Computed values

DFT (LDA) gives tetragonal double perovskite WCdSr2O6 a ρ of 7.155 g cm⁻³, a nearest-neighbor distance averaged over all atoms of 2.067 Å, a cell parameter a of 5.645 Å, a cell parameter along the c axis of 8.266 Å and a Cd-site bond length averaged over the 6 nearest neighbours of 2.224 Å.
DFT-PBEsol predicts that TaWRu$_{2}$ in Pmmm (remark: without LO-TO splitting) has a highest-frequency Γ mode without LO–TO splitting of 217 cm-1.
DFT-PBE gives Hf3Co4Pb4 in Immm a cell parameter a of 4.075 Å, a b lattice parameter of 7.173 Å and a cell parameter along the c axis of 14.23 Å.
DFT-PBE gives Y$_{2}$ZnZrO$_{6}$ in P2$_{1}$/c a mean atomic volume of 12.6 Å³ per atom.
GW (G0W0 from PBE) predicts that 2H-Si$_{0.5}$Ge$_{0.5}$ (biaxially strained by -0.8% in the (0001) plane) has a computed minimum direct energy gap of 1.063 eV.
DFT-PBEsol predicts that SiGe$_{2}$N$_{4}$ in P2$_{1}$/m (+4.5% [001]/[010] shear strain) has a hole effective mass m$_{h}$* harmonically averaged over directions of 1.338 m0.
MACE-MPA-0 (machine-learned potential) predicts that CoTiAl in I4mm has a B$_{0}$ of 135 GPa.
In the lab, Si (Fd-3m) shows a Debye temperature of 647 K. DFT-PBEsol gives 4H-Si in P63/mmc a θ$_{D}$ from the mean sound velocity of 620.9 K.
DFT (LDA) gives YAgZnP$_{2}$ in P3m1 a formation energy of -0.74 eV atom⁻¹.
r2SCAN+rVV10 predicts that MoReS$_{4}$ in P$\bar{6}$m2 has an electronic density of states near the Fermi level (within about 0.2 eV) of 0.551 states/eV per atom.
PET-OMat-S+D3(BJ) (machine-learned potential) gives ordered W$_{0.5}$Mo$_{0.5}$S$_{2}$ in P$\bar{6}$m2 (biaxially strained by +1.5% in the (0001) plane) a mean atomic volume of 18.0 Å³ per atom.
DFT (LDA) gives TiTaSi2 in P-6m2 (remark: without LO-TO splitting) a highest-frequency Γ mode without LO–TO splitting of 425 cm-1.
DFT-PBEsol predicts that Ta2Nb2Si3Ge in Pm has a ρ of 9.213 g cm⁻³, a nearest-neighbor distance averaged over all atoms of 2.647 Å, a cell parameter a of 4.896 Å, a b lattice parameter of 3.243 Å, a cell parameter along the c axis of 7.999 Å and a conventional unit-cell parameter β of 90.01 degrees.
DFT-PBEsol gives BaTe3 in P-421m (remark: without LO-TO splitting) a highest-frequency Γ mode without LO–TO splitting of 145 cm-1.
As measured, K3Sb (cubic, Fm-3m) has a band gap of 1.4 eV (p-type). GW (G0W0 from LDA) predicts that cubic K$_{3}$Sb (at a pressure of 4 GPa) has a computed minimum direct energy gap of 2.853 eV.
PBE0 predicts that Mg2TiSiO6 in R3 (+3% uniaxial strain along [0001]) has a computed E$_{gap}$ of 5.88 eV.